Within r2SCAN, for one domain at 0 K, trigonal LaMgNSe (space group P3m1) is found to have a magnitude of d33 along [001] of 4.4 pC/N.

Within at 1550 nm, r2SCAN carried to HSE06's gap by Miller's rule, monoclinic Y2Ti3O9 (space group Cc) (wavelength: 1550) is found to have a max. d_eff (phase-matched, λ = 1550 nm) of 0.94 pm/V, a NLO FOM d²/n³ (phase-matched, 1550 nm) of 0.09 pm²/V², a powder SHG coefficient at 1550 nm of 4.50 pm/V and a maximum SHG coefficient d for parallel pump and harmonic polarizations at 1550 nm of 9.17 pm/V.

monoclinic BaTeI (space group C2/m) (gap: HSE06, wavelength: 589, thickness: 500) was studied in r2SCAN with independent particles and HSE06's gap, at long wavelengths, where its n(0) (IPA) equals 2.75 and its zero-frequency birefringence at the independent-particle level equals 0.708.

AlZr4N5 (space group P3m1) was studied in DFT-r2SCAN, where its formation energy from the elements equals -1.73 eV per atom.

Within r2SCAN+rVV10, orthorhombic Cs2CeS3 (space group Cmc21) is found to have a volume of 36.9 A^3/atom.

Within r2SCAN+rVV10, 1T-NbSe2 (space group P-3m1) is found to have a net spin moment of 0.00 μB per atom.

Within DFT-HSE06, NaRhF4 (space group Cmmm) is found to have a computed E_gap of 3.35 eV.

Within DFT-r2SCAN, tetragonal LiAlH4 (space group I-4) is found to have a computed E_gap of 5.73 eV.

monoclinic NiBi6Br (space group C2/m) (spin polarisation off) was studied in r2SCAN+rVV10, where its volume equals 31.1 A^3/atom.

tetragonal KMnP (space group P4/nmm) was studied in DFT-r2SCAN (remark: or more), where its highest hole effective mass in any crystal direction equals 50 m₀.

Within r2SCAN+rVV10, CsAu (space group Pnma) is found to have a density ρ of 7.18 g/cm3 and a crystal binding energy relative to isolated atoms of 2.62 eV per atom. Measurements on CsAu (CsCl type, Pm-3m) find a density of 7.065 g/cm³.

Pt6Si (space group P4/mmm) was studied in DFT-r2SCAN, where its volume equals 15.4 A^3/atom.